compound, symmetry, system, method, result
Cu4Au3Al2, P-1, (210) surface, r2SCAN, vacuum work function 4.93 eV
TaNb4C4, I4/m, -, r2SCAN+rVV10, rigidity modulus 171 GPa; Young's modulus of elasticity 422 GPa
LaCoPO, P4/nmm, "temperature: 300, mass of: O, mass: 64.0", "Boltzmann equation in the hybrid HSE06, with O's mass set to 64", "mean relative phonon linewidth at room temperature (BTE, HSE06, one element's mass changed) 0.58 %; relative coherence contribution to the lattice thermal conductivity at room temperature (BTE, HSE06, mass of one element modified) 0.62 %; 4ph share of the total scattering rate of heat-carrying phonons at room temperature (HSE06 phonon BTE, mass substitution on one element) 8.0 %; Λ50% of κL accumulation (300 K, BTE, HSE06, one element's mass changed) 34.1 nm"
Ca5Au3, I4/mcm, -, r2SCAN+rVV10, computed energy gap 0.00 eV